First-principles data

Crystal  Symmetry  System  Functional  Energy in LDA above the mixture of its competing phases [meV per atom]
monoclinic IrB3S3  Cm, #8  compare: mixture  LDA against the same mixture  33